PBEsol predicts that CaP$_4$ in No. 14 has an incompressibility of 51 GPa. PET-MAD-S 1.6 (machine-learned potential) predicts that Ru2ZnP in P4/mmm has an incompressibility of 204 GPa. MACE-MPA-0 (machine-learned potential) gives ZrTaNb$_2$N$_4$ in No. 25 an incompressibility of 323 GPa. PET-OMAD-S (machine-learned potential) predicts that ordered Ba$_{0.75}$Ca$_{0.25}$Te in No. 65 has an incompressibility of 32 GPa. SevenNet-0 (machine-learned potential) predicts that MgYScHfO6 in R3 has an incompressibility of 143 GPa. PBEsol predicts that SnGe13 in I-4m2 has an incompressibility of 64 GPa. PET-MAD-S 1.6 (machine-learned potential) gives CaTiPt2Al in I-4m2 an incompressibility of 105 GPa. SevenNet-0 (machine-learned potential) gives Ba$_2$Ag$_6$SnPb in No. 38 an incompressibility of 41 GPa. PET-MAD-S 1.6 (machine-learned potential) predicts that Hf$_2$ZrSe$_5$S in No. 8 has an incompressibility of 47 GPa. PBEsol predicts that Ba$_3$OS$_2$ in No. 164 has an incompressibility of 52 GPa. SG4 predicts that ZnHgSnGeP$_4$ in No. 82 has an incompressibility of 76 GPa. PET-OMAD-S (machine-learned potential) gives Cs$_2$HgSiSe$_4$ in No. 82 an incompressibility of 22 GPa. HSE06 predicts that KTaF$_6$ in No. 225 has an incompressibility of 16 GPa. PET-MAD-S 1.6 (machine-learned potential) gives CsGaPH in P3m1 an incompressibility of 39 GPa. HSE06 gives KLi$_4$NBr$_2$ in No. 166 an incompressibility of 30 GPa. SevenNet-0 (machine-learned potential) gives K$_2$RhO$_2$F in No. 164 an incompressibility of 72 GPa.